DFT results

Task: estimate the r2SCAN result for double perovskite Ba2EuBiO6 [C2/m, no. 12].
Answer: largest atomic moment 5.91 μB and magnetisation 0.00 T

Task: estimate the r2SCAN result for LiSr2FeN2 [P42/mnm, no. 136].
Answer: largest atomic moment 2.44 μB, magnetisation 0.00 T and lead of parallel spins over the best other order -3 meV per magnetic atom

Task: estimate the r²SCAN+U result for Sr3Co3Te2O12 [R3, no. 146].
Answer: largest atomic moment 2.66 μB, magnetisation 0.00 T and lead of parallel spins over the best other order -9 meV per magnetic atom

Task: estimate the r2SCAN result for Cs4CaNi3F12 [R-3m] (remark: the magnetic order is undecided).
Answer: largest atomic moment 1.71 μB, magnetisation 0.21 T and lead of parallel spins over the best other order 0.0 meV per magnetic atom